r²SCAN run on amorphous ternary oxide containing gallium and zinc in a mole ratio of 1 to 5, Zn atom (bonded to 4 O; to 5 O without the defect; 3.01 Å from the defect) at an O vacancy (charge 0; the missing O was bonded to 4 Zn; nearest metals Zn at 1.5 Å, Zn at 1.7 Å, Zn at 2.4 Å, Zn at 2.9 Å and Zn at 3.0 Å) (remark: such values missed their lab check; a learned potential made the glass; includes a lasting rearrangement of the glass) finished: quadrupole coupling C_Q of ⁶⁷Zn = -10.4 MHz, field-gradient asymmetry η = 0.72
HSE06 run on regular Al-O bond near the interface of Al2O3 on Ge(001), 0.9 Å into the amorphous Al2O3 from interface 1, the upper (001) face of Ge against Al2O3, total charge 0, reaction: Al-O + H2O → Al-OH + H-O (remark: one path at one site in one model; an end point may not be fully relaxed; the end is hardly a minimum; the climb out of an intermediate well exceeds this barrier; more than one step, with one saddle converged; not checked against measurements) finished: reverse barrier = 0.00 eV
RPBE//r²SCAN+rVV10 run on clean GaP(110) surface, reaction As (adatom) + P (top layer) → As (top layer) + P (adatom) (incorporation of an adatom), 1.25 nm² surface cell (remark: not checked against measurements) finished: incorporation energy (negative if favourable) = 0.19 eV
DD-r²SCAN run on quartz (SiO2) in P3_221, Cu-C pair (Cu_i–C_O), total magnetization (μB): 1 for q = 0, 0 for q = -1, metastable minimum for q = -1 finished: mass-weighted displacement ΔQ between the charge states (0/-1) = 2.06 amu^½ Å, largest displacement of an atom between the charge states (0/-1) = 0.23 Å
r²SCAN run on beta-Si3N4 in P63/m, C on Si's site, net spin 0 μB at charge -2 and 1 μB at charge -3 (remark: one charge is never the lowest (negative U); one vibration describes it poorly; such values missed their lab check) finished: Huang Rhys factor (charge -2, from the geometry of charge -3) = 25, effective phonon energy (charge -2, along the -2/-3 configuration coordinate) = 57 meV, effective phonon energy (charge -3, along the -2/-3 configuration coordinate) = 53 meV, emission width at 0 K (hole capture at charge -3) = 0.42 eV
HSE06 run on B1 MgO, Ti-Al pair (TiMg–AlMg), charge 0, spin 3/2, about C2v symmetry, nucleus: Mg with 6 O at 2.09 to 2.33 Å, 2.95 Å from the atom with the most spin, mean of 2 alike finished: quadrupole coupling eQVzz/h of ²⁵Mg = 6.07 MHz, field-gradient asymmetry η = 0.18, net spin on the atom (in its Voronoi cell) = 0.036 electrons, net s spin on the atom (in its PAW sphere) = 0.002 electrons, net p spin on the atom (in its PAW sphere) = 0.002 electrons, net d spin on the atom (in its PAW sphere) = 0.002 electrons
r²SCAN+rVV10 on rev-vdW-DF2 geometries run on clean monoclinic ZrO2(-111), ordered monolayer of the phosphonic acid C6H2F5O3P (R-PO(OH)2 → RPO3H* + H*, R = pentafluorophenyl, H* on a surface anion), packing density 2.25 molecules/nm², 1 per supercell (remark: not checked against measurements; protons moved, so the layer isn't quite the equation's product) finished: reaction energy per molecule (from the uncoated surface and the gas, negative if favourable) = -4.14 eV
RPBE run on isolated Mn adatom on the bare TiC(100) surface (remark: the same calculation in r2SCAN+rVV10 missed its lab check on barriers; functionals disagree on its spin) finished: hopping diffusion barrier in the easiest direction = 0.186 eV
HISS run on O vacancy with added N near the interface of SiO2 on the polar faces of Al0.25Ga0.75N, 1.0 Å into amorphous SiO2 from interface 1 (metal-polar Al0.25Ga0.75N(0001)/SiO2) (remark: one site in one model; includes a wider rearrangement of the stack; not checked against measurements) finished: binding energy (positive if bound) relative to a free N atom (charge +2 before and after) = 2.74 eV, binding energy (positive if bound) relative to a free N atom (Fermi level at the VBM of Al0.25Ga0.75N) = 2.79 eV, binding energy (positive if bound) relative to a free N atom (Fermi level at mid-gap of Al0.25Ga0.75N) = 4.35 eV
r²SCAN run on α-SnO in P4/nmm, H-H pair (H_i–H_i), charge +2, C1 symmetry, local vibrational mode: the 2nd highest of 6, mainly a stretch of O-H (remark: the structure may be metastable in r2SCAN) finished: isotope shift of the harmonic wavenumber (D in place of H at both of the defect's H) = -881.9 cm-1, harmonic H/D wavenumber ratio (D in place of H at both of the defect's H) = 1.373, isotope shift of the harmonic wavenumber (¹⁸O in place of ¹⁶O at an O 0.99 Å from the defect's H) = -10.8 cm-1
LAK with a full core hole on r²SCAN geometries run on amorphous ternary oxide containing indium and zinc in a mole ratio of 1 to 2, O atom (neighbours Zn at 1.88 Å (which has 3 O), In at 2.16 Å (5 O), In at 2.23 Å (6 O), In at 2.51 Å (6 O); 2.62 Å from the defect) at an O vacancy (charge +2; the missing O was bonded to 2 In and 2 Zn; nearest metals In at 2.2 Å, Zn at 2.3 Å, Zn at 2.4 Å, In at 2.6 Å and Zn at 3.4 Å), spectrum broadened by 1 eV, photon energies calibrated using the experimental ZnO peak (remark: not checked against measurements; a learned potential made the glass; includes a lasting rearrangement of the glass) finished: peak cross-section of the O K-edge absorption (1st of 4 peaks) = 0.86 Mb, peak cross-section of the O K-edge absorption (2nd of 4 peaks) = 0.66 Mb, peak cross-section of the O K-edge absorption (3rd of 4 peaks) = 0.64 Mb, peak cross-section of the O K-edge absorption (4th of 4 peaks) = 0.43 Mb
r²SCAN run on RuAl in Pm-3m, Y migration by the vacancy mechanism, on Al's site, paired with a vacancy of Al (remark: a structure wasn't relaxed in its final electronic state) finished: Bader charge of Y (at the transition state) = 1.46 e, magnetic moment of Y (at the transition state) = 0 μB, relaxation volume (at the transition state) = 14.0 Å³, shortest Y-Ru distance (at the transition state) = 2.68 Å, shortest Y-Al distance (at the transition state) = 3.01 Å
HSE06 run on wurtzite GaN in P63mc, Cd on Ga's site next to Mg on Ga's site, in its lowest form at each charge (remark: not checked against measurements) finished: lowest principal value of the elastic dipole (positive if it expands the crystal) (charge 0) = 11.2 eV, middle principal value of the elastic dipole (positive if it expands the crystal) (charge 0) = 14.3 eV, highest principal value of the elastic dipole (positive if it expands the crystal) (charge 0) = 18.7 eV
DD-r²SCAN run on ferroelectric orthorhombic HfO2, Sr-Sr pair (SrHf–SrHf), lowest-energy configuration for each charge state (remark: the supercell may bias an open shell's anisotropy; not checked against measurements) finished: lowest principal value of the elastic dipole (positive if it expands the crystal) (charge -1, Fermi level at the valence band top) = 31.0 eV, middle principal value of the elastic dipole (positive if it expands the crystal) (charge -1, Fermi level at the valence band top) = 40.9 eV, highest principal value of the elastic dipole (positive if it expands the crystal) (charge -1, Fermi level at the valence band top) = 49.5 eV
HSE06 run on In_i near the a-HfO2/a-In3GaZn2O8 interface, 5.3 Å into the amorphous HfO2 from interface 1, bonded to 6 O at charge +3, bonded to 1 Hf + 4 O at charge +1 (remark: one site in one model; includes a wider rearrangement of the stack; the defect moves or rebonds away from this site; not converged with the cell's size; its depth differs with its charge; this method missed its lab check) finished: effective correlation energy U (charge +2) = -0.58 eV
RPBE//rev-vdW-DF2 run on the reaction Ni(CH2CHCH2)2* → Ni(CH2CHCH2)(CH2CCH2)* + H* on Ni-terminated δ-Ni2Si(100) (axes b < a < c) precovered with 22.9 Ni per nm², 1.05 nm² cell (remark: the program warned about an electronic state; the clean surface was searched harder than the layer; only an estimate, as no saddle converged; it binds differently on the clean surface) finished: energy of the transition state less that on the clean surface, both relative to the gas = -0.48 eV
HSE06 run on hexagonal La2O3 in P-3m1, Ge incorporated on the La sublattice (GeLa), net spin moment: 0 μB for charge -1, 1 μB for charge -2 (remark: one charge is never the lowest (negative U); such energies were too low in their lab check) finished: vertical photoionization energy (electron release from charge -2) = 2.43 eV
PBEsol on r²SCAN geometries run on B2 Nb1 in P6/mmm, In in an interstitial position (In_i) (remark: not checked against measurements; it pushes an atom of B off its site) finished: solution energy (against bulk In) = 12.22 eV
rev-vdW-DF2 run on isolated Ag adatom on the bare RuO2(110) surface finished: distance to the nearest O atom (at the easiest hop's saddle) = 2.23 Å, height above the clean surface's outermost atom (at the easiest hop's saddle) = 1.38 Å, Bader charge (at the easiest hop's saddle) = 0.54 e, magnitude of its Hirshfeld spin moment (at the easiest hop's saddle) = 0.01 μB
r²SCAN+rVV10//rev-vdW-DF2 run on MoBr4 adsorbed on Si-terminated tetragonal MoSi2(112) precovered with 5.6 I per nm², 1.24 nm² cell (remark: the same calculation in rev-vdW-DF2 missed its lab check on clean surfaces; the surface itself rearranges; the layer rearranges into a higher form than its reference, and a lower one may exist; it may split as it lands; the search may have missed a lower arrangement of the layer) finished: change in adsorption energy from the clean surface (positive if weaker) = 2.79 eV
rev-vdW-DF2 run on an adatom of F on free-standing monolayer WSe2 (2H) under 2% biaxial compression (remark: a carrier spreads over the cell; its spin or shape changed in this method; such values missed their lab check) finished: transition level above valence band (+1/0) = -0.37 eV, transition level below conduction band (+1/0) = 1.91 eV, transition level relative to the vacuum level (+1/0) = -5.60 eV, transition level above valence band (0/-1) = 0.43 eV, transition level below conduction band (0/-1) = 1.12 eV, transition level relative to the vacuum level (0/-1) = -4.81 eV
HSE06 run on arsenic on the gallium site near the interface of Al2O3 on cation-terminated In0.5Ga0.5As(001), 3.1 Å deep in In0.5Ga0.5As, measured from interface 1 (upper cation-terminated (001) face of In0.5Ga0.5As against Al2O3), 4 As neighbours (remark: one site in one model; this method missed its lab check) finished: vertical level above valence band of In0.5Ga0.5As (charge +2 to +1) = 0.49 eV, relaxation energy after the vertical transition (charge +2 to +1) = 0.26 eV, vertical level above valence band of In0.5Ga0.5As (charge +1 to +2) = -0.03 eV, relaxation energy after the vertical transition (charge +1 to +2) = 0.26 eV, mass-weighted displacement ΔQ between the charge states (+2/+1) = 3.2 amu^½ Å
LAK ΔSCF on r²SCAN geometries run on a-In–Ga–Zn–O with cation ratio In:Ga:Zn = 3:1:2, In atom (neighbours O at 2.06, 2.11, 2.17 and 2.19 Å; H at 1.81 Å; nearest metal Zn at 3.01 Å; 1.81 Å from the defect) at an O vacancy holding one H (charge -1; as H on metal; the missing O was bonded to 3 In; nearest metals In at 1.9 Å, In at 2.2 Å, In at 2.2 Å, Zn at 3.5 Å and Zn at 3.5 Å) (remark: not checked against measurements; a learned potential made the glass; it may ionize in a larger cell; metals trap two of the electrons, and in HSE06 such forms are almost never as stable as charge +1; includes a lasting rearrangement of the glass; without the cell's charged background, about 0.2 eV higher per unit of positive charge) finished: core-level In 3d binding-energy shift (relative to its element's mean in the defect-free film) = -0.23 eV
PBEsol on HSE06 geometries run on Hf1 O4 Si1 in I4_1/amd, Sb incorporated on the Hf sublattice (SbHf), charge -2, spin 1/2, about D2d symmetry, nucleus: Hf with 8 O at 2.03 to 2.39 Å, 3.64 Å from the atom with the most spin, mean of 4 alike (remark: this charge is never the stable one) finished: net spin on the atom (in its Voronoi cell) = 0.020 electrons